HfZrO4 (Pc), Ta on Hf's site next to a vacancy of O, polar orthorhombic phase, Hf and Zr in alternate (001) planes, charge -2, spin 1/2, on the O site with 1 Hf and 2 Zr at a mean 2.11 Å, about C1 symmetry, nucleus: O with 2 Zr at 2.03 to 2.16 Å and 1 Hf at 2.09 Å, 3.61 Å from the atom with the most spin by HSE06 (remark: the sign means little, as η is near 1) → e²qQ/h for ¹⁷O 1.15 MHz, asymmetry of the EFG tensor 0.98
monoclinic ZrO2, Ge–Sr defect pair (Ge(Zr)–Sr(Zr)), charge -1, spin 1/2, about C1 symmetry, nucleus: O with 1 O at 2.12 Å and 3 Zr at 2.13 to 2.16 Å, with the most spin by r2SCAN on HSE06 geometries (remark: this charge is never the stable one) → e²qQ/h for ¹⁷O -6.82 MHz, N↑ − N↓ in the atom's Voronoi cell 0.487 electrons
alpha-Al2O3 (R-3c), Ca–F defect pair (Ca(Al)–F(O)), charge +1, spin 1/2, about C1 symmetry, nucleus: O with 4 Al at 1.87 to 2.17 Å and 1 O at 2.12 Å, with the most spin by r2SCAN on HSE06 geometries → e²qQ/h for ¹⁷O -7.22 MHz, N↑ − N↓ in the atom's Voronoi cell 0.439 electrons
beta-Ga2O3 (C2/m), Pd on Ga's site, charge 0, spin 1/2, on the Ga site with 6 O at a mean 2.00 Å, about C1 symmetry, nucleus: O with 3 Ga at 1.88 to 2.13 Å and 1 Pd at 2.00 Å, 2.0 Å from the atom with the most spin by PBEsol on HSE06 geometries (remark: the sign means little, as η is near 1) → e²qQ/h for ¹⁷O -3.02 MHz
monoclinic HfO2, S–Sr defect pair (S(O)–Sr(Hf)), charge -1, spin 1/2, on the O site with 3 Hf at a mean 2.08 Å, about C1 symmetry, nucleus: O with 3 Hf at 2.07 to 2.20 Å and 1 Sr at 2.42 Å, 3.02 Å from the atom with the most spin by r2SCAN on HSE06 geometries (remark: this charge is never the stable one) → e²qQ/h for ¹⁷O 0.96 MHz, N↑ − N↓ in the atom's Voronoi cell 0.030 electrons
HfSiO4 (I41/amd), Al on Si's site next to Si on Hf's site, charge 0, spin 1/2, about C1 symmetry, nucleus: O with 1 Si at 1.63 Å and 2 Hf at 2.13 to 2.24 Å, 4.92 Å from the atom with the most spin by HSE06 (remark: a lower, rearranged state exists; the sign means little, as η is near 1) → e²qQ/h for ¹⁷O -2.79 MHz, asymmetry of the EFG tensor 0.90
cubic magnesium oxide MgO (Fm-3m), N–N defect pair (N(O)–N(O)), charge -1, spin 1/2, about D2h symmetry, nucleus: O with 6 Mg at 2.05 to 2.16 Å, 3.02 Å from the atom with the most spin, mean of 4 alike by r2SCAN on HSE06 geometries → e²qQ/h for ¹⁷O 0.59 MHz, N↑ − N↓ in the atom's Voronoi cell -0.001 electrons